DFT results

A carbon dopant on an oxygen site neighboring a fluorine dopant on an oxygen site in monoclinic O2Zr (charge 0, spin 1/2, on the O site with 4 Zr at a mean 2.21 Å and the O site with 3 Zr at a mean 2.09 Å, about C1 symmetry, nucleus: Zr with 5 O at 2.03 to 2.30 Å, 1 C at 2.20 Å and 1 F at 2.35 Å, 2.2 Å from the atom with the most spin) was studied in HSE06 (remark: this charge is never the stable one; the sign means little, as η is near 1), where its quadrupole coupling eQVzz/h of ⁹¹Zr equals -41.3 MHz and its field-gradient asymmetry η equals 0.91.